Within DFT-PBEsol, ZrTiPt (I4mm, No. 107) is found to have a DOS within ~0.2 eV of EF of 0.570 states/eV per atom, a ⟨vF⟩ of 4.657 10⁵ m/s, a Voigt–Reuss–Hill shear modulus of 63.44 GPa, an E_Hill of 168.2 GPa, a single-crystal elastic constant C11 of 248.3 GPa and a single-crystal elastic constant C12 of 119.4 GPa.

Within WC, ordered EuCuSi0.5Ge0.5 (P-6m2, No. 187) is found to have a DOS within ~0.2 eV of EF of 2.095 states/eV per atom, a degree of spin polarisation around EF of 71.50 % and a largest local spin magnetic moment μ_spin of 6.540 μB.

Within DFT-PBEsol, Au5Ag (Cmmm) (+1% uniaxial strain along [010]) is found to have a DOS within ~0.2 eV of EF of 0.273 states/eV per atom, an energy relative to the unstrained structure of 0.270 meV atom⁻¹ and an axial stress under uniaxial loading (tensile positive) of 0.692 GPa.

Within DFT-PBEsol, TiPd7 (Fm-3m, No. 225) (-1.5% (001) biaxial strain) is found to have a DOS within ~0.2 eV of EF of 1.079 states/eV per atom, an energy relative to the unstrained structure of 3.956 meV atom⁻¹ and a half-trace of the in-plane stress tensor (compression negative) of -3.178 GPa.

Within rev-vdW-DF2, GeSSe (P21/m, No. 11) is found to have a DOS within ~0.2 eV of EF of 0.148 states/eV per atom, a Voigt–Reuss–Hill shear modulus of 20.54 GPa, an E_Hill of 52.07 GPa and an isotropic Poisson ratio (VRH) of 0.268.

Within DFT (LDA), TaHfMo4 (P-3m1, No. 164) is found to have a DOS within ~0.2 eV of EF of 0.697 states/eV per atom.

WMoO4 (Imm2) was studied in WC, where its DOS within ~0.2 eV of EF equals 0.466 states/eV per atom.

columbium (Nb) (Pm-3n, No. 223) was studied in TM, where its DOS within ~0.2 eV of EF equals 1.428 states/eV per atom.

Within HSE12s, AuAs (P-3m1, No. 164) is found to have a DOS within ~0.2 eV of EF of 0.339 states/eV per atom.

Within DFT-HSE06, Mg2YSi2 (P4/mmm, No. 123) (-1.6% (001) biaxial strain) is found to have a DOS within ~0.2 eV of EF of 0.258 states/eV per atom, an energy relative to the unstrained structure of 6.137 meV atom⁻¹ and a half-trace of the in-plane stress tensor (compression negative) of -3.031 GPa.

Within MS2, BaPt3O6 (Cmmm, No. 65) is found to have a DOS within ~0.2 eV of EF of 0.222 states/eV per atom.

Ta3Ni (Pm-3n) (on the lattice of Ta3Pd) was studied in r²SCAN+rVV10, where its DOS within ~0.2 eV of EF equals 0.973 states/eV per atom and its largest local spin magnetic moment μ_spin equals 0.000 μB.

Within rSCAN, TiP4 (C2/m) (on the lattice of VP4) is found to have a DOS within ~0.2 eV of EF of 0.403 states/eV per atom.

RuCoNiAl3 (P4mm, No. 99) (-1% (001) biaxial strain) was studied in HSE12, where its DOS within ~0.2 eV of EF equals 0.171 states/eV per atom, its energy relative to the unstrained structure equals 3.072 meV atom⁻¹ and its half-trace of the in-plane stress tensor (compression negative) equals -4.293 GPa.

Within DFT-PBEsol, La3Rh2In3 (P-62m, No. 189) (with the lattice vectors of Sc3Rh2In3) is found to have a DOS within ~0.2 eV of EF of 0.725 states/eV per atom.

Within DFT-r2SCAN, TaAl2 (P6222, No. 180) (pressure: 10 GPa) is found to have a DOS within ~0.2 eV of EF of 0.568 states/eV per atom.

Within DFT-r2SCAN, YNi2Zn (P63/mmc, No. 194) is found to have a DOS within ~0.2 eV of EF of 0.532 states/eV per atom.

Within BEEF-vdW, V3Zn (P4/mmm) (on the lattice of V3Al) is found to have a DOS within ~0.2 eV of EF of 0.992 states/eV per atom and a ⟨vF⟩ of 2.536 10⁵ m/s.

Within LAK, ZrTaV2Ge2 (P4mm) is found to have a DOS within ~0.2 eV of EF of 0.376 states/eV per atom.

Ga2At3 (I41/amd, No. 141) (+1.5% (110) biaxial strain) was studied in SCAN+rVV10 (remark: doubtful), where its DOS within ~0.2 eV of EF equals 0.117 states/eV per atom.

Rh2AgIn (P4/mmm, No. 123) was studied in DFT-r2SCAN, where its DOS within ~0.2 eV of EF equals 0.890 states/eV per atom and its ⟨vF⟩ equals 3.754 10⁵ m/s.

Within DFT-PBEsol, TaW2Ga (P4/mmm, No. 123) (with the lattice vectors of TaV2Ga) is found to have a DOS within ~0.2 eV of EF of 0.715 states/eV per atom, a ⟨vF⟩ of 3.883 10⁵ m/s, a direction-averaged ωp of 5.071 eV, an intraband plasma energy for polarisation parallel to the basal plane of 4.120 eV, a free-carrier plasma energy in the c direction of 6.573 eV and a direction-averaged resistivity scaling figure of merit (ρ0λ) of 9.409 10⁻¹⁶ Ω m².

SrAlO3 (Pm-3m, No. 221) ([110]–[001] shear strain: +1.5%) was studied in DFT-r2SCAN, where its DOS within ~0.2 eV of EF equals 0.741 states/eV per atom, its energy relative to the unstrained structure equals 0.583 meV atom⁻¹ and its τ equals 1.167 GPa.

Within HSE12s, ordered Hf1.5Zr0.5CN (P4mm, No. 99) is found to have a DOS within ~0.2 eV of EF of 0.162 states/eV per atom.